formula  symmetry  case  theory  remark  result  lab value
NiCo2S4  I41/amd  neutral Co-on-Ni antisite, 28-atom cell  MS2  -  N(E) within ~0.4 eV of EF 0.559 states/eV per atom  -
Ta2O5  Pmmn  (010) surface, 19.5 Å film  HSE06@PBE  -  EA 4.0 eV  Ta2O5 (phase not stated): electron affinity = 3.3 eV
tetragonal Hf3ZrO8  P-4m2, #115  -  HSE06  -  calculated largest Eg near the Fermi energy 6.064 eV; calculated E_LUMO − E_HOMO 6.064 eV  -
orthorhombic FeB  Cmcm, #63  (001) slab, thickness t = 5.9 Å  PBE  -  N(E) within ~0.2 eV of EF 0.765 states/eV per atom; spin polarisation near the Fermi level -50.62 %; maximum local spin moment 1.683 μ_B  -
monoclinic Al3GaP4  Cm, #8  neutral point defect V_{Al} (site 1 of 3), vs. pure elements, 32 atoms/cell  PBE  doubtful: it includes the strain energy of another functional's geometry  defect formation enthalpy ΔHf 4.6 eV  -
triclinic HfZr2Ti3N6  P1, #1  neutral point defect V_{N} (next to 1 Hf, 3 Ti and 2 Zr), vs. pure elements, 36 atoms/cell  PBEsol  -  defect formation enthalpy ΔHf 3.0 eV  -
Ga4TeSe3  P3m1  Si substituting for Ga (site 4 of 4), 25% Si  PBE+D3  doubtful  net spin magnetic moment per cell 0.010 μ_B; maximum local spin moment 0.006 μ_B  -
tetragonal InAlN2  I-42d, #122  (110) slab, thickness t = 8.2 Å  BLYP  -  EA 4.0 eV  -
trigonal SnO2  P3121, #152  (0001) slab, thickness t = 10.4 Å  HSE06  -  EA 5.2 eV  SnO2 (P42/mnm): electron affinity = 4.8 eV
trigonal SnGe2SeTe2  P3m1, #156  (11-20) slab, thickness t = 6.4 Å  HSE06  doubtful: the cell's symmetry or starting geometry may have kept it from a lower structure  EA 4.1 eV  -
tetragonal YOCl  P4/nmm, #129  (101) slab, thickness t = 6.6 Å  SCAN  -  ionization energy 6.7 eV  -
tetragonal CdZn4Se5  I-4m2, #119  (100) slab, thickness t = 4.1 Å  PBE  -  nearest-neighbor distance averaged over all atoms 2.422 angstrom; slab thickness between the outermost nuclei 2.598 angstrom; smallest interatomic separation 2.396 angstrom  -